crystal  system  method  remark  NQCC C_Q for Ga-71 [MHz]  quadrupolar asymmetry
glassy InGaZnO4  Ga atom (bonded to 4 O; 3.92 Å from the defect) at interstitial H (charge -1; as a hydroxyl; nearest metals Zn at 2.3 Å, Ga at 2.5 Å, Zn at 2.8 Å, Ga at 2.9 Å and Ga at 3.2 Å)  r²SCAN  such values missed their lab check; a learned potential made the glass; it may ionize in a larger cell; metals trap two of the electrons, and in HSE06 such forms are almost never as stable as charge +1; includes a lasting rearrangement of the glass  20.1  0.59